Computed values

| crystal | symmetry | method | result |
|---|---|---|---|
| tetragonal CeMnPuO6 | P42nm, tetragonal | r²SCAN+U shifted to the HSE06 gap | calculated offset of the absorption onset above the band gap 0.39 eV; photon energy hν at the 10 per micron onset of direct absorption 3.07 eV; direct-transition absorption coefficient α(589 nm) 0.00 per μm; photovoltaic efficiency limit of a 0.5 μm film from direct optical transitions 11.5 % |
| orthorhombic Ca3SnTe4 | Cmmm, orthorhombic | r²SCAN+rVV10 shifted to the HSE06 gap | real part of the refractive index for E ∥ a at 589 nm 3.30; index of refraction for b-polarized light (589 nm) 3.23; c-axis refractive index at 589 nm 3.37 |
| monoclinic Ga2V4O9 | C2/c, monoclinic | r²SCAN+U | electric field gradient V_zz at Ga 2.32 ×10²¹ V/m²; (V_xx − V_yy)/V_zz at the Ga site 0.48; magnitude of the Ga quadrupole coupling constant 9.57 MHz; highest-frequency Ga NQR line 4.97 MHz |
| hexagonal Cs4Na2BiSb | P-6m2, hexagonal | r²SCAN with spin–orbit coupling | r2SCAN+SOC band gap 0.34 eV |
| orthorhombic LaTaPt2Sn2 | Pmn21, orthorhombic | r²SCAN shifted to the HSE06 gap | calculated offset of the absorption onset above the band gap 0.22 eV; photon energy hν at the 10 per micron onset of direct absorption 1.57 eV; direct-transition absorption coefficient α(589 nm) 51 per μm; photovoltaic efficiency limit of a 0.5 μm film from direct optical transitions 25.4 % |
| Cu3PtO6 | P1 | r²SCAN+U | magnetization M 0.0 μB per atom |
| monoclinic Zr2NiPt | P21/m, monoclinic | DFT (r2SCAN) | perceptual lightness L* 77; colour parameter a* 0.00; b* 3; chroma (C*_ab) 3 |
| tetragonal BaMgPt2In | I-4m2, tetragonal | DFT (r2SCAN) | formation energy from the elements -0.8 eV/atom |
| tetragonal MgCrPd14 | P4/mmm, tetragonal | DFT (r2SCAN) | N_3d(E_F) of Cr in states/(eV·Cr atom) 1.79; N_4d(E_F) of Pd in states/(eV·Pd atom) 1.27 |
| monoclinic C10H8N2O4 | P21, monoclinic | r²SCAN+rVV10 | electron effective mass along [010] 8.2 mₑ; electron effective mass m_e* at 2° from a 9.6 mₑ; electron effective mass at 2° from c* 46 mₑ |
| Ga2AlTe3 | C2/m | r²SCAN+rVV10 | electric field gradient V_zz at Al -2.33 ×10²¹ V/m²; (V_xx − V_yy)/V_zz at the Al site 0.12; magnitude of the Al quadrupole coupling constant 8.25 MHz; highest-frequency Al NQR line 2.47 MHz |
| monoclinic RbPuI4 | C2/m, monoclinic | r²SCAN+rVV10 | absolute local spin moment on Pu including SOC 4.75 μB; total spin magnetization with SOC 4.86 μB per formula unit |